DFT results

At the optB86b-vdW level, Ag substituting for Ru (next to 6 Cu and 6 Ru) in Ru2Ni2Cu3 (R3m) (25% Ag) shows a density of states within about 0.4 eV of the Fermi level of 0.964 states/eV per atom. At the HSE06 level, Ag₃Sn (#194) shows a density of states within about 0.4 eV of the Fermi level of 0.226 states/eV per atom.